With LAK, we obtain for LiSbTe2 (#166) a calculated difference between the direct and fundamental band gaps (LAK) of 0.11 eV.